Computed values

r2SCAN on HSE06 geometries gives the fluorine–fluorine complex (Fᵢ–Fᵢ) in 4H-SiC (4H polytype, charge -1, spin 1/2, about Cs symmetry, nucleus: C with 4 Si at 1.85 to 1.89 Å, 2.7 Å from the atom with the most spin) (remark: this charge is never the stable one; in a test radical the isotropic part was over 25% off the all-electron value) an isotropic ¹³C hyperfine coupling constant of 10.1 MHz and a ¹³C anisotropic hyperfine parameter b (A∥ = a + 2b) of 1.82 MHz.